DFT results

| Crystal | Symmetry | System | Functional | Remark | Result |
|---|---|---|---|---|---|
| LiYS2 | I41/amd | +1.6% biaxial strain in the (001) plane, other dimensions held | DFT-HSE06 | - | calculated smallest direct gap 2.986 eV |
| Cd2Hg2SSeTe2 | No. 35 | - | sX-LDA | - | calculated band gap 0.31 eV |
| CaAl2S4 | No. 166 | +1.5% [1-100]/[0001] shear strain | HSE06+D3 | - | lowest optical phonon at the zone centre (negative if imaginary) 53.36 cm⁻¹ |
| Sc6AgAuIn4 | I4/mmm | - | DFT-PBEsol | - | lowest optical phonon at the zone centre (negative if imaginary) 34.24 cm⁻¹ |
| Ni2PtMn | No. 123 | - | PBEsol+DMFT | - | largest lasting moment of a d shell in the paramagnet 3.674 μB; largest instantaneous moment of a d shell 3.817 μB |
| CuInGe2O6 | No. 146 | - | DFT-HSE06 | - | energy of formation -1.31 eV per atom |
| Sr2ZrSnO6 | No. 6 | - | r²SCANh | - | calculated smallest direct gap 4.294 eV |
| TaVGe2Si2 | No. 12 | - | MACE-MPA-0 (machine-learned potential) | without LO-TO splitting | top optical phonon 303 cm⁻¹ |
| SbNbO4 | No. 36 | -0.8% equibiaxial strain in (001) | DFT-PBEsol | without LO-TO splitting | top optical phonon 879 cm⁻¹ |
| Ba2InAsO6 | No. 225 | - | HISS+SOC | - | volume 12.8 Å³ per atom |
| K2SrSnS4 | No. 121 | -4.5% equibiaxial strain in (001) | r²SCAN+D3(BJ) | - | energy relative to the unstrained cell 22.02 meV/atom; mean in-plane stress, positive in tension -3.305 GPa |
| Ti3Te | No. 223 | - | DFT-PBEsol | - | density of states within about 0.2 eV of the Fermi level 1.487 states/eV per atom |
| wurtzite GaP | P63mc | +1.5% biaxial strain in the (11-20) plane, other dimensions held | DFT-PBEsol | - | energy relative to the unstrained cell 5.353 meV/atom; mean in-plane stress, positive in tension 2.967 GPa |
| AlGa2PBi2 | No. 119 | - | DFT (LDA) | - | lowest optical phonon at the zone centre (negative if imaginary) 37.96 cm⁻¹ |
| Zr5Hg | No. 123 | - | DFT (LDA) | - | energy of formation -0.13 eV per atom |
| SrGe2Br6 | No. 12 | - | DFT (LDA) | doubtful: it includes the strain energy of another functional's geometry | energy of formation -1.35 eV per atom |
| Sc3AgGa2 | No. 123 | - | DFT-r2SCAN | - | volume 19.1 Å³ per atom |
| ScAu5 | No. 216 | - | DFT-PBEsol | - | volume 18.3 Å³ per atom |
| Si7C | Amm2 | - | DFT-r2SCAN | - | lowest optical phonon at the zone centre (negative if imaginary) 105.1 cm⁻¹ |
| PbGe2Si5 | No. 121 | - | AM05 | - | volume 22.9 Å³ per atom |
| ScZr3 | Pmm2 | - | DFT-PBEsol | - | energy of formation -0.02 eV per atom |
| CaNi2AgZn2 | No. 164 | - | AM05 | - | density of states within about 0.2 eV of the Fermi level 0.502 states/eV per atom |
| La2Y2Pt2O | I4/mmm | - | SevenNet-l3i5 (machine-learned potential) | - | energy of formation -1.50 eV per atom |
| WPtCd | P4/nmm | - | DFT-r2SCAN | - | volume 16.9 Å³ per atom |